## Si3N4 (P63/m), β-Si3N4 type, pure shear stress on the (10-10) plane in the [-12-10] direction
r2SCAN meta-GGA results
true shear stress at a shear strain of 21%: 23.4 GPa
true shear stress at a shear strain of 24.5%: 27.1 GPa
true shear stress at a shear strain of 26.2%: 28.8 GPa
true shear stress at a shear strain of 26.7%: 29.0 GPa

## bare TiN(100) surface, butyl(dimethylamino)dimethylsilane adsorbed, 1.16 nm² supercell
RPBE//r2SCAN+rVV10 results
remark: not checked against measurements; crowded by its periodic images
adsorption energy for molecular (undissociated) adsorption, negative if favorable: 0.93 eV

## gaseous CuCp(C2H4)⁻, doublet, rearranged, anion of: (cyclopentadienyl)(ethylene)copper
ωB97X-D3(BJ) results
remark: the ion is at best metastable
charge on the Cu atom from Hirshfeld population analysis (HPA): 0.34 e
integrated spin density on the Cu atom (Hirshfeld partitioning): 0.21

## hydroxylated monoclinic HfO2 (001) slab, 7.6 bridging OH per nm², 7.6 OH per nm² replaced by Cl, removal of one surface atom as HfCl4(g), 1.05 nm² surface cell
r2SCAN+rVV10 results
remark: not checked against measurements; an upper bound
removal energy at the easiest site found, with any ligands taken from the surface: 3.23 eV

## bare Ru(0001) surface, reaction Ru(EtCp)2 → C14H17Ru* + H* (by C-H scission; Ru(EtCp)2 = bis(ethylcyclopentadienyl)ruthenium) at a full inhibitor layer of diethyl sulfide (bound by Et2S → C2H5S* + C2H5*; 2.5 per nm²), 1.57 nm² supercell, gas pressure 10 Pa
transition-state theory on r2SCAN+rVV10 results
remark: not checked against measurements; an unconfirmed saddle; assumes that the H is carried off; the inhibitors move aside, over an unknown barrier; with estimated vibrations
log10 of the site-normalized net reaction rate in s⁻¹ at 150 °C, with competing channels neglected: -6.3
log10 of the site-normalized net reaction rate in s⁻¹ at 250 °C, with competing channels neglected: -5.4
log10 of the site-normalized net reaction rate in s⁻¹ at 350 °C, with competing channels neglected: -4.8

## amorphous indium gallium oxide with an atomic In:Ga ratio of 1:5, O atom (bonded to 1 In and 2 Ga at 1.79 to 2.16 Å), quenched, defect-free, sample ID 1
LAK on r2SCAN geometries results
remark: such values missed their lab check; a learned potential made the glass
C_Q(¹⁷O): 4.81 MHz

## pristine Mo(110), Ga atom (in C4H10Ga; bonded to 2 C, and to 4 Mo of the surface) of reacted GaEt3 (split into C4H10Ga (on Mo) and C2H5 (on Mo)), θ = 0.89 nm⁻²
r2SCAN on r2SCAN+rVV10 geometries results
remark: other products may be lower
ground-state Bader charge of Ga: 0.44 e
atoms-in-molecules (AIM) charge on Ga with the core vacancy present and its charge counted: 0.32 e
screening electrons gained by the adsorbate with the core hole (Bader count, which overstates charge transfer): 1.07

## α-cristobalite SiO2(101) with 4.9 single silanols per nm², N atom (in C7H13N2Zr; bonded to 2 C and Zr) of the adsorbed product of the step O-Zr(C5H5)(NMe2)2* + NH3 → O-Zr(C5H5)(NH2)(NMe2)* + HNMe2 (earlier: ZrCp(NMe2)3 binds at O-H and loses NMe2 as HNMe2), coverage 0.61 per nm²
r2SCAN+rVV10 results
remark: the product may have lower forms
minimum bond distance r_min(N–C): 1.44 angstrom
length of the longest nitrogen–carbon bond: 1.46 angstrom
N–Zr bond length: 2.03 angstrom
Δz above the uppermost heavy atom of the adsorbate-free surface: 2.6 angstrom

## MgO, O-site P (PO), net magnetization 1 μB (q = +2), 2 μB (q = +1)
HSE06 hybrid DFT results
remark: one charge is never the lowest (negative U)
mass-weighted structural difference ΔQ = (Σ m_i ΔR_i²)^½ between charge states +2 and +1: 5.01 amu^½ Å
largest atom displacement on changing charge state, +2/+1: 0.75 angstrom

## Si28B6P4O75 model of BPSG with three B and two P for every 14 Si, reaction B-O + HCl → B-Cl + H-O of one molecule with one B-O bond, at one 1.37 Å bond chosen for a low-energy saddle point, where the B under attack has 3 O neighbours and the leaving O has 1 B and 1 Si, its other bond lying at 127° to this one
PBE0-D3(BJ) on r2SCAN+rVV10 geometries results
remark: barely checked against measurements; the glass is a bond-switching model; probably about 0.2 eV too low, to judge by coupled cluster on molecules; the attacked bond doesn't fully break
relative TS energy ΔE_TS (w.r.t. the gas-phase reactant and guest-free glass): 0.78 eV
ΔE‡ relative to the molecule's lowest minimum beside the bond: 0.98 eV

## the gas-phase reaction ZrH(OMe)3 → ZrH(OMe)2 + OMe
r2SCAN-D4//PBE0-D3(BJ) results
remark: not checked against measurements
bond-breaking enthalpy at 298 K: 474.2 kJ mol⁻¹

## InP, In-site Ag (AgIn), chemical potentials referenced to the elemental phases
HSE06 hybrid DFT results
remark: not checked against measurements
formation energy (E_F = E_g/2): 2.50 eV
lowest-formation-energy charge state at midgap: -1 e
defect formation energy ΔH_D,q (q = 0, E_F = E_V): 2.89 eV
defect formation energy ΔH_D,q (q = -1, E_F = E_V): 3.21 eV
defect formation energy ΔH_D,q (q = -2, E_F = E_V): 3.95 eV

## Ge-doped InAs (F-43m, 5.6×10²⁰ cm⁻³, 3.12% of In sites substituted), ordered doping with neutral centers, lattice parameters constrained to undoped r2SCAN+rVV10 values, excluding spin-orbit coupling
LAK on r2SCAN geometries results
remark: not checked against measurements
electron Fermi energy (E_F − E_c) from the unperturbed host band structure at the same carrier concentration: 1.183 eV
rigid-band DOS at E_F of the host at the same n-type carrier concentration: 3.2e+21 per eV per cm³

## perovskite SrHfO3 with 2 Ca for Sr in 8 formula units, one quasi-random cell, stress-free, space group P21/m, pseudocubic axes a ≤ b ≤ c, single domain at 0 K and fixed strain
r2SCAN+rVV10 with PBEsol's Born charges and ε∞ results
remark: this method missed its lab check
⟨ε_s⟩: 27.7
static dielectric constant along a: 28.2
total (electronic + ionic) dielectric constant along b: 30.0
c-axis static dielectric constant: 24.8

## amorphous Al2O3 surface with an OH density of 7.2 nm⁻², reaction O-H* + GaMe3 → O-GaMe2* + CH4 (GaMe3 = trimethylgallium), 1.11 nm² supercell
ωB97M-V//r2SCAN+rVV10 results
remark: r2SCAN+rVV10 missed its lab check on barriers; includes a surface proton's move; one patch of a glass that a learned potential made; the slab has a lower form
surface reaction barrier starting from the adsorbed state: 0.62 eV

## InGaZnO4 (P2/m), Ga-site Si paired with Zn-site Li (SiGa–LiZn), ordered cation sublattice, most stable configuration taken separately for each charge state
HSEsol results
remark: not checked against measurements
relaxation volume in charge state 0: -4.9 Å3
strain derivative of the formation energy in charge state 0 under tensile biaxial strain in the (001) plane: 113 meV/%
formation energy change per unit tensile strain under [100] uniaxial stress, defect charge 0: 14 meV/%

## Σ53 (6-41)[11-2] symmetric tilt grain boundary in fcc Rh
r2SCAN meta-GGA results
remark: not checked against measurements
W_sep (work of separation): 4.00 J m-2

## CO adsorbed on Al/Ni-terminated NiAl(110)
rev-vdW-DF2 results
remark: this method missed its lab check
E_ad (negative = bound): -1.29 eV
ΔE_f (vs. CH4(g), H2O(g), H2(g)): 1.47 eV

## gas-phase reaction SiH2(CH3)2 → SiH(CH3)2 + H
RPBE//PBE0-D3(BJ) results
remark: not checked against measurements
heat of reaction, ΔH, at 298 K: 358.5 kJ mol⁻¹

## amorphous gallium zinc oxide with an atomic Ga:Zn ratio of 1:5, Ga atom (neighbours O at 1.82, 1.84 and 1.84 Å; nearest metal Zn at 2.88 Å; 1.71 Å from the defect) with the most spin in its sphere at an O vacancy (charge +1; the missing O was bonded to 1 Ga and 3 Zn; nearest metals Ga at 1.7 Å, Zn at 1.9 Å, Zn at 2.2 Å, Zn at 2.7 Å and Zn at 3.3 Å)
HSE06 on r2SCAN geometries results
remark: not checked against measurements; a learned potential made the glass; the structure isn't a minimum in HSE06; this method's Ga and In couplings were 30 to 70% too small in two measured radicals; the isotropic part lacks core polarization; this form is never the stable one in HSE06
⁶⁹Ga isotropic hyperfine coupling constant: 503 MHz
⁶⁹Ga principal HFCC (smallest in magnitude): 452 MHz
principal ⁶⁹Ga hyperfine coupling constant of intermediate magnitude: 456 MHz
largest-magnitude principal value of the ⁶⁹Ga hyperfine tensor: 601 MHz

## Si2N2O (amorphous), reaction Si-N + HBr → Si-Br + H-N of one molecule with one Si-N bond, at one Si–N bond (1.73 Å) chosen for its low-lying transition state, where the attacked Si has 1 O and 3 N neighbors and the leaving N has 3 Si, at 93° and 156° to the bond
PBE0-D3(BJ) on r2SCAN+rVV10 geometries results
remark: a learned potential made the glass; the highest of 2 saddles; the attacked bond doesn't fully break; a higher saddle may lie on the way
theoretical supercell bandgap at the Γ point in the transition state: 4.94 eV

## reaction Ti(CH3NCH2)* → Ti* + CH3NCH2* on Al-terminated γ-TiAl(110)
harmonic transition-state theory on RPBE//rev-vdW-DF2 results
remark: the surface itself rearranges; a much lower path may exist
log10(k_f/s⁻¹) at 200 °C: -7.0
log10(k_f/s⁻¹) at 300 °C: -3.5
log10(k_f/s⁻¹) at 400 °C: -1.1
log10 of the reverse reaction rate per site in s⁻¹ at unit coverages and 300 °C: 8.2

## I in place of one Al atom 5.8 Å below the Al-terminated RuAl(100) surface
rev-vdW-DF2 results
remark: this method missed its lab check on pure metals
reaction energy for substituting I for Al, consuming HI(g) and yielding ½ H2(g) and Al(s): 3.05 eV

## bare Cu(111), ordered monolayer of the alkyne C14H26 (R-C≡CH → RCC* + ½ H2, R = dodecyl)
rev-vdW-DF2 results
remark: this kind of calculation missed its lab check
packing density with the lowest energy per molecule among 3.64, 4.55 and 5.21: 3.64 molecules/nm²